{"formula": "single-layer WSe2", "case": "one impact of a neutral 25 eV Xe atom, at normal incidence, trajectory 0.51 Å from the outermost Se and 1.48 Å from W lying 1.7 Å below the top, 0 K substrate, depths referenced to the uppermost host atom, positive downward, negative above it", "xc": "r2SCAN molecular dynamics", "remark": "one trajectory, not a mean", "kinetic energy carried by the projectile 75.3 fs into the trajectory [eV]": 1.03, "kinetic energy carried by the projectile 119.7 fs into the trajectory [eV]": 0.66, "kinetic energy carried by the projectile 161.7 fs into the trajectory [eV]": 1.68, "kinetic energy carried by the projectile 203.7 fs into the trajectory [eV]": 1.99, "kinetic energy carried by the projectile 239.7 fs into the trajectory [eV]": 2.01}
{"formula": "initially bare W(110) after adding 14.2 O per nm²", "case": "one impact of a neutral 15 eV Ar atom, 0° incidence, targeted 0.1 Å from the highest atom, which is O, passing 0.11 Å from O 1.2 Å over the top and 1.60 Å from W level with the top, 0 K slab, z positive into the surface from the host's highest atom", "xc": "r2SCAN molecular dynamics", "remark": "one trajectory, not a mean", "kinetic energy carried by the projectile 91.1 fs into the trajectory [eV]": 3.71, "kinetic energy carried by the projectile 105.8 fs into the trajectory [eV]": 4.08, "kinetic energy carried by the projectile 120.4 fs into the trajectory [eV]": 4.08}
{"formula": "amorphous SiO2 with a free OH surface concentration of 1.4 × 10¹⁴ cm⁻²", "case": "one impact of a neutral 5 eV Cl atom, incident along the normal, aimed at a point 0.1 Å from the highest Si atom, on a line that passes 1.28 Å from O at the top and 1.96 Å from H 0.1 Å above the top, slab at 0 K, at the moment of the greatest force on the projectile", "xc": "r2SCAN molecular dynamics", "remark": "the total energy wasn't well conserved; one trajectory, not a mean; a learned potential made the glass", "kinetic energy E_kin of the bombarding particle [eV]": 0.42}
{"formula": "restructured bare β-Si3N4(0001) surface", "case": "one impact of a neutral 5 eV O atom, incident along the normal, aimed at a point 0.1 Å from the highest Si atom, on a line that passes 0.10 Å from Si 0.6 Å below the top and 1.66 Å from N at the top, slab at 0 K, at the moment of the greatest force on the projectile", "xc": "r2SCAN molecular dynamics", "remark": "the total energy wasn't well conserved; one trajectory, not a mean", "kinetic energy E_kin of the bombarding particle [eV]": 0.48}